DFT results

formula & system & method & remark & ZPE [eV] \\
\hline
gaseous P(SMe)3 & name: tris(methanethiolato)phosphine & ωB97X-D3(BJ) & - & 3.275 \\
gaseous AsMe2(OiPr)⁺ & doublet, cation of: isopropoxydimethylarsine & ωB97X-D3(BJ) & - & 4.725 \\
gaseous Nb(O)HEt2⁻ & doublet, rearranged, anion of: diethylhydridooxoniobium & ωB97X-D3(BJ) & - & 3.665 \\
gaseous SnMe3(NiPr2)⁻ & doublet, anion of: (diisopropylamido)trimethyltin & ωB97X-D3(BJ) & the ion is at best metastable & 8.151 \\
gaseous Hf(OMe)4(PMe3)⁺ & doublet, cation of: tetramethoxo(trimethylphosphine)hafnium & ωB97X-D3(BJ) & - & 7.654 \\
gaseous GeMe3(dmp) & name: (3-dimethylaminopropyl)trimethylgermane & ωB97X-D3(BJ) & - & 7.613 \\
gaseous AsH(OiPr)2 & name: diisopropoxyarsine & ωB97X-D3(BJ) & - & 5.636 \\
gaseous Sc(NH2)(OiPr)2⁻ & doublet, anion of: amidodiisopropoxoscandium & ωB97X-D3(BJ) & - & 5.946 \\
gaseous BMe2Ph⁺ & doublet, cation of: dimethyl(phenyl)borane & ωB97X-D3(BJ) & - & 4.544 \\
gaseous NbF5(py) & name: pentafluoro(pyridine)niobium & ωB97X-D3(BJ) & - & 2.823 \\
gaseous SbCl2(NHtBu)⁺ & doublet, cation of: (tert-butylamido)dichloroantimony & ωB97X-D3(BJ) & the ion is at best metastable & 3.811 \\
gaseous LaCp2H & name: bis(cyclopentadienyl)hydridolanthanum & ωB97X-D3(BJ) & - & 4.699 \\
gaseous Y(NH2)(OiPr)2⁻ & doublet, anion of: amidodiisopropoxoyttrium & ωB97X-D3(BJ) & - & 5.927 \\
gaseous GeF(hmds) & name: (bis(trimethylsilyl)amido)fluorogermanium & ωB97X-D3(BJ) & - & 6.346 \\
gaseous Zr(SiMe3)(OMe)3⁺ & doublet, cation of: trimethoxo(trimethylsilyl)zirconium & ωB97X-D3(BJ) & - & 6.444 \\
gaseous SeMe(NHtBu) & name: (tert-butylamido)(methyl)selenium & ωB97X-D3(BJ) & - & 4.821 \\